{"compound": "Al", "space_group": "Fm-3m", "system": "free-standing 1.47 nm diameter [110] nanowire, 30 atoms per repeat, 300 K, current along the wire, by projection on atomic spheres", "method": "r2SCAN", "proportion of the total ballistic conductance G_bal on atoms with reduced coordination [%]": 53.0}
{"compound": "surface reaction NH2N(a) → NHN(a) + H(a) on the N termination of ε-TaN(10-11)", "method": "r2SCAN+rVV10//rev-vdW-DF2", "remark": "not checked against measurements", "ΔE_rxn (species adsorbed separately) [eV]": -1.33}
{"compound": "Cu2O(100) with 5.6 bridging OH per nm² (a model of copper's native oxide)", "system": "reaction Mo(C6H6)2 → C12H11Mo* + H* (by C-H scission), 1.43 nm² cell", "method": "optB88-vdW//r2SCAN+rVV10", "remark": "r2SCAN+rVV10 missed its lab check on barriers; a lower path may exist", "E_a from the adsorbed state [eV]": 1.65}
{"compound": "Ni3B", "space_group": "Pnma", "system": "structure optimized with r2SCAN, axes chosen so that b > a > c", "method": "HSE06 + Boltzmann transport with a constant mean free path", "remark": "not checked against measurements", "three-axis average of the transverse orbital MR at a field-mean free path product of 100 T nm [%]": 2.2, "three-axis average of the transverse orbital MR at a field-mean free path product of 1000 T nm [%]": 43, "longitudinal Lorentz-force magnetoresistance Δρ/ρ_0 (three-axis mean, B × mean free path = 100 T nm) [%]": 1.2, "longitudinal Lorentz-force magnetoresistance Δρ/ρ_0 (three-axis mean, B × mean free path = 1000 T nm) [%]": 21}